{"compound": "Co8Al", "space_group": "I4/mmm", "method": "BLYP", "magnetic moment [μB/atom]": 1.29}
{"compound": "In2Pd5Ge(100)", "space_group": "Pbam", "system": "t_film = 8.4 Å", "method": "v2-sregTM", "density of states within about 0.2 eV of the Fermi level [states/eV per atom]": 0.384}
{"compound": "TiSrBaSe4", "space_group": "P2_1/m", "system": "neutral vacancy on the barium sublattice, 28 atoms per supercell, pure elements as reference", "method": "DFT (PBEsol)", "formation energy [eV]": 6.50}
{"compound": "In4Y3", "space_group": "R-3", "system": "neutral boron at an interstitial site, calculated in a cell of 28 atoms", "method": "DFT (LDA)", "density of states within about 0.4 eV of the Fermi level [states/eV per atom]": 0.640}
{"compound": "CrSc2H6(111)", "space_group": "Fm-3m", "system": "t_film = 3.7 Å", "method": "HISS", "calculated smallest direct gap [eV]": 1.652}
{"compound": "AuRbSeS2(100)", "space_group": "C2/c", "system": "t_film = 12.1 Å", "method": "MS0", "ionization potential [eV]": 5.12}
{"compound": "Sc3Ir2In3", "space_group": "P-62m", "method": "DFT (LDA)", "calculated band gap [eV]": 0.00}
{"compound": "SrPd2GaSi", "space_group": "P4/nmm", "system": "(100) surface, 6.4 Å film", "method": "hybrid DFT (HSE06)", "calculated band gap [eV]": 0.00}
{"compound": "Cd4ZnS4Se", "space_group": "Imm2", "system": "(010) surface, 6.1 Å film", "method": "hybrid DFT (HSE06)", "ionization potential [eV]": 6.18}
{"compound": "HfSn2PtSe8", "space_group": "P3m1", "method": "r2SCAN+D3(BJ)", "lattice constant a [Å]": 3.773, "lattice constant c [Å]": 24.08}
{"compound": "SnRuSe(100)", "space_group": "P2_1/c", "system": "t_film = 11.8 Å", "method": "hybrid DFT (HSE06)", "calculated band gap [eV]": 0.20}
{"compound": "CuPt4La2Si3", "space_group": "C222", "system": "substitutional zinc on the platinum site (site 1 of 3), site fraction 1/12", "method": "BEEF-vdW", "remark": "doubtful: it includes the strain energy of another functional's geometry", "substitution energy [eV]": 1.18}
{"compound": "Ti5HfC3N3", "space_group": "P4mm", "system": "neutral vacancy on the carbon sublattice (site 3 of 3), 48 atoms per supercell, pure elements as reference", "method": "DFT (PBEsol)", "formation energy [eV]": 0.82}
{"compound": "AuCuSn2", "space_group": "P-3m1", "system": "(10-10) surface, 11.0 Å film", "method": "DFT (r2SCAN)", "work function [eV]": 4.45}
{"compound": "Cu2SiO3", "space_group": "Cmc21", "system": "(110) surface, 4.7 Å film", "method": "DFT (LDA)", "remark": "doubtful: it includes the strain energy of another functional's geometry", "surface energy [J/m2]": 0.70}
{"compound": "half-Heusler NiMnSb", "space_group": "F-43m", "system": "Pt substituting for Ni, 1 in 8", "method": "DFT (PBEsol)", "lattice constant a [Å]": 5.864, "mean distance from the doped site to its 8 nearest neighbours [Å]": 2.623, "change in volume per atom [%]": 2.255}
{"compound": "Ni2InO4", "space_group": "I41/amd", "system": "S substituting for O, 1 in 16", "method": "DFT (r2SCAN)", "remark": "doubtful: it includes the strain energy of another functional's geometry", "substitution energy [eV]": 2.25}
{"compound": "Bi2Sr2Ba2S", "space_group": "I4/mmm", "method": "DFT (r2SCAN)", "volume [Å³/atom]": 40.4}
{"compound": "TaZn3", "space_group": "P63/mmc", "system": "(0001) surface, 11.1 Å film", "method": "r2SCAN+SOC", "remark": "doubtful: it includes the strain energy of another functional's geometry", "surface energy [J/m2]": 1.91}
{"compound": "Bi2Sr3S4Te2", "space_group": "R-3m", "system": "neutral vacancy on the sulfur sublattice (next to 6 Sr), calculated in a cell of 33 atoms", "method": "HISS", "calculated widest gap near the Fermi level [eV]": 1.299, "calculated gap between filled and empty levels [eV]": 0.179}
{"compound": "Rh4Sc5La(110)", "space_group": "P4/mmm", "system": "t_film = 9.1 Å", "method": "hybrid DFT (HSE06)", "density of states within about 0.2 eV of the Fermi level [states/eV per atom]": 0.614}
{"compound": "BiInO3 (bismuth indate)", "space_group": "R3c", "method": "hybrid DFT (HSE06)", "calculated smallest direct gap [eV]": 4.533}
{"compound": "AlAu8Pd2", "space_group": "C2/m", "method": "DFT (PBEsol)", "density of states within about 0.4 eV of the Fermi level [states/eV per atom]": 0.361}
{"compound": "CeOs2Si2", "space_group": "I4/mmm", "system": "(100) surface, 6.2 Å film", "method": "DFT (r2SCAN)", "work function [eV]": 4.24}